r2SCAN+U gives Ag2F7FeZn weberite a spacing between the uppermost valence band and the next one of like spin of 0.00 eV.
DFT-r2SCAN predicts that MnNiZr (Imma) has a width of the photon-energy range with hyperbolic dispersion of 0.00 eV and a mean imaginary part of the interband dielectric function from 800 to 2500 nm of 42.
r2SCAN+SOC predicts that AgMgSb (F-43m) has a spin-orbit split-off energy of 0.49 eV, a VB spin splitting of 0.00 meV and a magnitude of the conduction-band spin splitting of 0.00 meV.
DFT-r2SCAN predicts that L12 Al3Mg has a single-crystal elastic constant C11 of 124 GPa, a single-crystal elastic constant C12 of 50.6 GPa and a single-crystal elastic constant C44 of 48.7 GPa.
DFT-r2SCAN gives CGe3Y5 (P6_3/mcm) a Fermi-level DOS projected onto Y 4d orbitals (per eV per Y atom) of 0.66, a Fermi-level DOS projected onto Ge 4s orbitals (per eV per Ge atom) of 0.007, a Fermi-level DOS projected onto Ge 4p orbitals (per eV per Ge atom) of 0.66 and a Fermi-level DOS projected onto C 2p orbitals (per eV per C atom) of 0.78.
DFT-r2SCAN gives Gd3LuO16V4 (C222) a formation enthalpy of -3.25 eV/atom.
r2SCAN+rVV10 gives Ba2GeSe5Sn (Cmc2_1) a mean energy of the filled germanium 4s states measured from the Fermi level of -9.38 eV, a Ge 4p orbital occupancy per atom of 2.2, a Se 4p orbital occupancy per atom of 4.8 and a mean energy of the filled selenium 4p states measured from the Fermi level of -2.50 eV.
DFT-r2SCAN gives YRh4Bi (F-43m) an average volume of yttrium atoms by Bader partitioning of 14.1 Å^3, an average volume of rhodium atoms by Bader partitioning of 17.4 Å^3 and an average volume of bismuth atoms by Bader partitioning of 21.7 Å^3.
DFT-r2SCAN gives Fe2GaZn (P4/mmm) a K_0 of 139 GPa.
DFT-r2SCAN predicts that MnPt2Sc (I4/mmm) has a CIELAB lightness of 77, a CIELAB red-green coordinate a* of 2, a b* coordinate in CIELAB colour space of 11 and a C*_ab of 11.
r2SCAN+U predicts that Ca2CrF8 (P-1) has a single-crystal elastic constant C11 of 152 GPa, a single-crystal elastic constant C12 of 47.6 GPa, a single-crystal elastic constant C13 of 40.1 GPa, a single-crystal elastic constant C22 of 114 GPa, a single-crystal elastic constant C23 of 62.9 GPa and a single-crystal elastic constant C33 of 108 GPa.
DFT-r2SCAN predicts that CsEu(BH4)3 (P21212) has a m_e* (DOS) of 0.62 m_e, an effective conduction band density of states (300 K) of 1.2e+19 cm⁻³, an energy separation to the next conduction band of the same spin of 0.31 eV, an exchange splitting between the conduction band minima of the two spin channels of 0.42 eV, a m_h* (DOS) of 39 m_e and a N_V (300 K) of 6.1e+21 cm⁻³.